| crystal | space group | method | remark | result |
|---|---|---|---|---|
| α-Sn | - | r²SCAN | - | DOS near E_F (about ±0.4 eV) 0.054 states/eV per atom |
| Sc4HfTiIn6 | I4/mmm, tetragonal | LDA | - | DOS near E_F (about ±0.4 eV) 0.925 states/eV per atom; spin polarization near the Fermi level 0.46 %; maximum site-projected spin moment 0.020 μ_B |
| Co4CdInGe4 | C2/m | r²SCAN | - | DOS near E_F (about ±0.4 eV) 0.683 states/eV per atom; highest Gamma-point phonon wavenumber of the calculated cell 319.9 cm-1 |
| Zn3PtSn8 | Pm-3m | optB88-vdW | doubtful | DOS near E_F (about ±0.4 eV) 0.531 states/eV per atom |